Calculated properties

L12 Pd$_{3}$V, +3% uniaxial strain along [001] | r2SCAN meta-GGA | density 10.40 g/cm³ | mean distance to the nearest neighbour 2.720 Å | shortest distance from Pd to its first shell of neighbours 2.720 Å | longest distance from Pd to its first shell of neighbours 2.773 Å | mean transverse strain -0.760 %
EuAuBi (P63/mmc) | GGA-PBEsol | density 11.60 g/cm³ | mean distance to the nearest neighbour 2.994 Å | lattice constant a 4.818 Å | lattice constant c 7.946 Å | mean distance from the Au site to its 3 nearest neighbours 2.782 Å
TaMoTiSe$_{6}$ (No. 156) | r2SCAN+rVV10 | density 6.868 g/cm³ | mean distance to the nearest neighbour 2.560 Å | lattice constant a 3.458 Å | lattice constant c 18.64 Å | mean distance from the Mo site to its 6 nearest neighbours 2.562 Å
Mo$_{2}$HfS$_{8}$ (No. 164) | HSE06+D3 | density 3.615 g/cm³ | mean distance to the nearest neighbour 2.182 Å | lattice constant a 7.137 Å | mean distance from the S site to its first shell of neighbours 2.169 Å